tetragonal intermetallic Ti4FeCo5 (space group P4/mmm, #123) was studied in DFT (r2SCAN), where its plasma frequency ωp equals 3.76 eV, its Fermi velocity vF (rms) equals 3.92 ×10⁵ m/s, its ρλ equals 14.5 ×10⁻¹⁶ Ω m², its lowest free-carrier plasma energy equals 3.74 eV, its ωp,max equals 3.79 eV and its ρλ along the most favorable axis equals 14.3 ×10⁻¹⁶ Ω m². half-Heusler MgCuSb was studied in DFT (r2SCAN), where its plasma frequency ωp equals 2.27 eV, its Fermi velocity vF (rms) equals 6.05 ×10⁵ m/s and its ρλ equals 59.5 ×10⁻¹⁶ Ω m².